LiSr₄B₃N₆ in Im3̄m, No. 229, neutral V_N center, 28-atom supercell, referenced to the pure elements by r2SCAN+D3(BJ)-ATM → formation energy 4.26 eV
Pd8As2P in P-1, neutral As vacancy, 33-atom cell, from the pure elements by BEEF-vdW (remark: doubtful: it includes the strain energy of another functional's geometry) → formation energy 1.20 eV
intermetallic UPtAl in P6̄2m, No. 189, neutral V_Pt center (next to 6 Al and 3 U), 27-atom supercell, referenced to the pure elements by DFT-LDA (remark: doubtful: it includes the strain energy of another functional's geometry) → formation energy 3.92 eV
ordered Sr₀.₇₅Ca₀.₂₅F₂ in I4/mmm, No. 139, neutral Fᵢ center, 48-atom supercell, referenced to the pure elements by GGA-PBEsol → formation energy 0.65 eV
InMnTiS3 in Cmcm, neutral In vacancy, 36-atom cell, from the pure elements by r²SCAN (remark: not the ground state; doubtful: it includes the strain energy of another functional's geometry) → formation energy 0.01 eV
HfPt6Ag in P4/mmm, neutral Ag-on-Pt antisite (next to 2 Ag, 2 Hf and 8 Pt), 32-atom cell, from the pure elements by rMS-RPBEl (remark: doubtful: it includes the strain energy of another functional's geometry) → formation energy 0.59 eV
strontium platinum gold nitride (Sr₂PtAuN) in P4/mmm, No. 123, neutral V_Sr center, 30-atom supercell, referenced to the pure elements by vdW-DF3-opt1 (remark: doubtful: it includes the strain energy of another functional's geometry) → formation energy 2.91 eV
intermetallic Ti₅TaRu₆ in Immm, No. 71, neutral Ta_Ru center (next to 2 Ta and 6 Ti), 24-atom supercell, referenced to the pure elements by PET-OMAD-S (machine-learned potential) → formation energy 1.74 eV
hafnium zirconium oxide (HfZr₂O) in Pnna, No. 52, neutral Zrᵢ center, 32-atom supercell, referenced to the pure elements by r²SCAN → formation energy 4.34 eV
intermetallic YCu₁₁Zn in P1̄, No. 2, neutral V_Cu center (next to 8 Cu and 2 Zn), 26-atom supercell, referenced to the pure elements by r2SCAN+SOC (remark: doubtful: it includes the strain energy of another functional's geometry) → formation energy 1.05 eV
ordered In₀.₃₇₅Al₀.₆₂₅P₀.₁₂₅As₀.₈₇₅ in Pm, No. 6, neutral V_In center (site 2 of 3), 32-atom supercell, referenced to the pure elements by r2SCAN+D4 (remark: doubtful) → formation energy 3.88 eV
thallium nickel gallium fluoride (TlNiGaF₆) in P312, No. 149, neutral Tlᵢ center, 27-atom supercell, referenced to the pure elements by AM05 (remark: doubtful: it includes the strain energy of another functional's geometry) → formation energy 0.87 eV
ordered In₀.₂₅Ga₀.₅Al₀.₂₅P in Pmm2, No. 25, neutral P_In center, 32-atom supercell, referenced to the pure elements by r²SCAN → formation energy 2.67 eV
SnGe3 in I-42d, neutral Ge vacancy (next to 2 Ge and 2 Sn), 32-atom cell, Ge-rich by r²SCAN → formation energy 2.22 eV
ordered In₀.₅Ga₀.₅N in R3m, No. 160, neutral In_Ga center, 28-atom supercell, referenced to the pure elements by DFT-LDA (remark: doubtful: it includes the strain energy of another functional's geometry) → formation energy 0.71 eV
intermetallic Sc₄Ir₂PdZn in R3̄m, No. 166, neutral Pd_Zn center, 32-atom supercell, referenced to the pure elements by HSE (remark: doubtful: it includes the strain energy of another functional's geometry) → formation energy -1.29 eV
Rb₂PdF₂Cl₂ in Cmmm, No. 65, neutral Pdᵢ center, 28-atom supercell, referenced to the pure elements by GGA-PBEsol → formation energy 1.60 eV
intermetallic Ru₂Rh₉Pt in P4/mmm, No. 123, neutral V_Rh center (site 1 of 4), 48-atom supercell, referenced to the pure elements by GGA-PBEsol → formation energy 1.99 eV
Pb2Sn2SeTe3 in R-3m, neutral Se vacancy, 32-atom cell, from the pure elements by N12 (remark: doubtful: it includes the strain energy of another functional's geometry) → formation energy 2.09 eV
hafnium titanium niobium nitride (HfTi₄NbN₆) in P3m1, No. 156, neutral V_N center (site 5 of 6), 48-atom supercell, referenced to the pure elements by r²SCAN → formation energy 2.21 eV
Ba2YB2O6Cl in P21/m, neutral Ba vacancy (15-fold site), 48-atom cell, from the pure elements by MACE-MPA-0+D3(BJ) (machine-learned potential) → formation energy 7.67 eV
tantalum tungsten molybdenum carbide (TaW₂Mo₃C₃) in Cm, No. 8, neutral V_C center (next to 2 Mo, 2 Ta and 2 W), 27-atom supercell, referenced to the pure elements by GGA-PBEsol → formation energy 1.28 eV
intermetallic Ti₃Al in I4/mmm, No. 139, neutral V_Ti center (site 1 of 2), 36-atom supercell, Ti-rich conditions by GGA-PBEsol → formation energy 2.36 eV
intermetallic WCr₄Al in F4̄3m, No. 216, neutral W_Cr center, 24-atom supercell, referenced to the pure elements by GGA-PBEsol → formation energy 0.90 eV